Simulation summary

compound  space group  method  result
Sn₂Rh₃Sb₂  P2₁/c, monoclinic  r2SCAN meta-GGA  electron occupation of the 5s subshell per antimony atom 1.6; DOS-weighted average of E − EF over occupied Sb 5s states -9.73 eV; electron occupation of the 5p subshell per antimony atom 3.1; DOS-weighted average of E − EF over occupied Sb 5p states -3.51 eV
PdAs₂F₁₂  P1̄, triclinic  r2SCAN+rVV10  electron occupation of the 2p subshell per fluorine atom 5.5; occupied F 2p band center relative to the valence band maximum -4.46 eV